Compound & Space group & System & Functional & Remark & Result \\
\hline
Pd$_{2}$SbSn & P$\bar{6}$m2, #187 & (10$\bar{1}$0) surface plane & RPBE & on the Sn side of (10−10), next to Sn & dissociation barrier of adsorbed O$_{2}$ (RPBE) 0.566 eV; DFT-RPBE transition state energy for dissociative chemisorption of O$_{2}$ -0.07 eV \\
Ag$_{4}$Ge$_{4}$Sr$_{3}$ & Immm, #71 & (1 1 4) surface plane & RPBE & on (114), next to Ge and Sr & dissociation barrier of adsorbed O$_{2}$ (RPBE) 0.14 eV \\
Ca2ScPt7As3 & I-4m2 & (001) surface & RPBE & on the Ca side of (001), next to Ca & dissociation barrier of adsorbed O$_{2}$ (RPBE) 0.38 eV \\
Ag$_{6}$NdZn$_{6}$ & Immm, #71 & (0 1 0) surface plane & RPBE & on the NdAg2Zn2 side of (010), next to Ag, Nd and Zn & dissociation barrier of adsorbed O$_{2}$ (RPBE) 0.23 eV; DFT-RPBE energy of side-by-side O$_{2}$ dissociation products -5.62 eV; DFT-RPBE transition state energy for dissociative chemisorption of O$_{2}$ -2.268 eV \\
Be$_{2}$Pt$_{3}$ & P$\bar{3}$m1, #164 & (0001) surface plane & RPBE & on (0001), next to Be and Pt & dissociation barrier of adsorbed O$_{2}$ (RPBE) 0.066 eV; DFT-RPBE energy of side-by-side O$_{2}$ dissociation products -2.10 eV; DFT-RPBE transition state energy for dissociative chemisorption of O$_{2}$ -0.99 eV \\
BaPd$_{2}$Zn$_{2}$ & I4/mmm, #139 & (1 0 3) surface plane & RPBE & on (103), next to Ba and Pd & dissociation barrier of adsorbed O$_{2}$ (RPBE) 0.095 eV; DFT-RPBE energy of side-by-side O$_{2}$ dissociation products -4.32 eV \\
BPd$_{4}$ & C2/c, #15 & (0 0 1) surface plane & RPBE & on (001), next to B and Pd & dissociation barrier of adsorbed O$_{2}$ (RPBE) 0.05 eV; DFT-RPBE energy of side-by-side O$_{2}$ dissociation products -2.21 eV \\
BPd$_{6}$ & C2/c, #15 & (1 0 1) surface plane & RPBE & on (101), next to Pd & dissociation barrier of adsorbed O$_{2}$ (RPBE) 0.25 eV; DFT-RPBE energy of side-by-side O$_{2}$ dissociation products -1.28 eV \\
Fe2Ir3 & R-3m & (0001) surface & RPBE & on (0001), next to Ir & dissociation barrier of adsorbed O$_{2}$ (RPBE) 0.23 eV; DFT-RPBE energy of side-by-side O$_{2}$ dissociation products -0.46 eV \\
Pd$_{8}$Sn & I4/mmm, #139 & (3 0 1) surface plane & RPBE & on (301), next to Pd & dissociation barrier of adsorbed O$_{2}$ (RPBE) 0.696 eV; RPBE energy barrier for dissociative chemisorption of O$_{2}$(g) 0.45 eV; DFT-RPBE energy of side-by-side O$_{2}$ dissociation products -1.61 eV; DFT-RPBE transition state energy for dissociative chemisorption of O$_{2}$ 0.45 eV \\